Computed values

InGaSe2 (space group R3m) / PBE+D3(BJ) / elastic stiffness coefficient c13 11.90 GPa / elastic stiffness coefficient c33 35.25 GPa / elastic stiffness coefficient c44 11.12 GPa
GeBi₄Te₇ (space group P-3m1), under uniaxial strain of +1.2% in the [11-20] direction / rev-vdW-DF2 / a 4.394 Å / lattice parameter c 23.86 Å / calculated density 7.445 g cm⁻³ / mean nearest-neighbor separation 3.082 Å / shortest Te nearest-neighbour distance 3.023 Å / largest Te–ligand distance in the first coordination shell 3.282 Å; vs observed: unstrained GeBi4Te7 (hexagonal, P-3m1): a = 4.352, c = 23.925 Å, density 7.61 g/cm³
Ni₃Lu₂Si₅ (space group Ibam) / revPBE / computed bandgap energy 0.00 eV
PtIrSi₂ (space group P2₁/m), (001) plane strained biaxially by -2.4% / DFT (PBE) / a 5.342 Å / cell length b 3.494 Å / lattice parameter c 6.224 Å / calculated density 12.68 g cm⁻³ / mean nearest-neighbor separation 2.414 Å / shortest Si nearest-neighbour distance 2.400 Å
Ga2Al2N3P (space group P3m1) / PET-OMat-S (machine-learned potential) / G_VRH 76.82 GPa / aggregate Young's modulus Y (VRH) 194.2 GPa / elastic stiffness coefficient c11 233.8 GPa / elastic stiffness coefficient c12 85.62 GPa / elastic stiffness coefficient c13 78.65 GPa / elastic stiffness coefficient c33 282.6 GPa
GaBNAs (space group P-6m2) / HSE06@PBE / computed lowest direct bandgap 1.200 eV
palladium sulfide (space group P4₂/mmc) / r2SCAN meta-GGA / elastic stiffness coefficient c44 12.95 GPa / Poisson's ratio (Voigt–Reuss–Hill average) 0.408 / longitudinal wave velocity of the polycrystalline aggregate 4.754 km/s / shear sound speed (polycrystalline) 1.878 km/s / Θ_D (elastic) 237.9 K
SnGeSb₄Te₈, 2D slab, uniaxial Δa/a_0 = +2%, with a the shortest lattice vector / DFT (PBE) / hole effective mass (harmonic mean over directions) 0.431 m0 / energy relative to the unstrained structure 2.018 meV per atom / uniaxial stress as force per unit width (positive for tension) 1.515 N/m
Ti₃Zr₂HfN₆ (space group P3m1) / SevenNet-0 (machine-learned potential) / G_VRH 109.8 GPa / aggregate Young's modulus Y (VRH) 289.8 GPa / elastic stiffness coefficient c11 413.9 GPa / elastic stiffness coefficient c12 190.7 GPa / elastic stiffness coefficient c13 215.2 GPa / elastic stiffness coefficient c33 345.0 GPa
ordered Al₀.₅Ga₁.₅O₃ (space group Cm) / DFT (PBE) / V/N 10.8 Å³ per atom
MoHfSe₄, 2D slab / DFT (PBE) / workfunction 5.67 eV
La2YLuO6 (space group P3m1) / DFT (PBEsol) / computed bandgap energy 3.43 eV